Computed values

HSE06 predicts that the aluminum-carbon pair (Al<sub>Si</sub>–C<sub>Si</sub>) in alpha-quartz SiO<sub>2</sub> (charge +1, spin 1, about C1 symmetry, nucleus: O with 1 Si at 1.61 Å and 1 Al at 1.69 Å, 3.37 Å from the atom with the most spin) has a PAW-sphere p spin population of the atom of 0.087 electrons.